Nb3V2Te4 (C2/m) | GGA-PBEsol | modulus of elasticity in shear: 50 GPa | tensile modulus: 128 GPa
Ba3Nb5O15 (P4/mbm) | r²SCAN | modulus of elasticity in shear: 99 GPa | tensile modulus: 249 GPa
FeVO3 (R3c) | r2SCAN+U | modulus of elasticity in shear: 81 GPa | tensile modulus: 217 GPa
Al2IrO6 (P-31m) | r2SCAN+rVV10 | modulus of elasticity in shear: 48 GPa | tensile modulus: 119 GPa